DFT results

SnSi2CGe2 (space group Imm2, no. 44), (100) facet, 3.8 Å film; GGA-PBE; ionization energy: 4.89 eV
HfTi2N3 (space group P-3m1), neutral N vacancy (next to 6 Ti), 24-atom cell, from the pure elements; GGA-PBE; formation energy E_f: 2.70 eV
ordered Sc0.5Al0.5Hf1.5Zr0.5N (space group P3m1, no. 156); PBE+rVV10L; theoretical energy gap: 0.00 eV
SnSi5 (space group Imm2, no. 44), (010) facet, 17.8 Å film, hydrogen-capped; LDA (remark: doubtful: it includes the strain energy of another functional's geometry); surface formation energy with respect to the bulk and H2 molecules: 0.076 J/m2
TiVSi4 (space group F222), (110) surface, 8.1 Å film; GGA-PBE (remark: doubtful: it includes the strain energy of another functional's geometry); surface energy γ: 2.32 J/m2
MgPbSn2O6 (space group R3), N substituting for O (3-fold site), 1 in 18; GGA-PBEsol (remark: doubtful: it includes the strain energy of another functional's geometry); substitution energy E_sub: 4.08 eV
YScSi2O7 (space group C2, no. 5); HSE06; theoretical largest Eg near the Fermi energy: 6.765 eV; theoretical energy gap between occupied and unoccupied states: 6.765 eV
PbGeS2, nanosheet; HSE06 (remark: doubtful: it includes the strain energy of another functional's geometry); alloy formation energy referenced to the corresponding PbS and GeS sheets: 38.02 meV per atom
Zn5SSe2Te2 (space group R3m), (11-20) surface, 4.1 Å film; GGA-PBE; surface energy γ: 0.17 J/m2
Bi2Se3O10 (space group C2/c, no. 15), neutral Se monovacancy (V(Se)) (4-fold site), 30-atom cell, from the pure elements; GGA-PBE; formation energy E_f: 4.79 eV
NiFe (space group R-3m), (11-20) surface, 4.9 Å film; GGA-PBEsol; net spin moment: 1.72 μ_B/atom
Li4Mg (space group C2/m, no. 12); GGA-PBEsol; density of states N(E) averaged over approximately EF ± 0.2 eV: 0.502 states/eV per atom
RuRh (space group C2/m, no. 12), (001) facet, 9.2 Å film; GGA-PBE; surface energy γ: 2.54 J/m2
VO2, slab cut parallel to the (100) plane, about 9 Å thick, with S for the outermost O; GGA-PBEsol; net spin moment: 0.33 μ_B/atom
GaAl3B2As6 (space group Cm); PET-OMat-S (machine-learned potential); polycrystalline shear wave velocity: 3.395 km s⁻¹; Debye temperature from elastic wave velocities: 412.3 K
Hf4ZnSn (space group C2/m, no. 12), (010) facet, 7.3 Å film; GGA-PBEsol; average nearest-neighbor distance: 2.868 angstrom; film thickness (nucleus to nucleus): 5.841 angstrom; minimum distance between any two atoms: 2.806 angstrom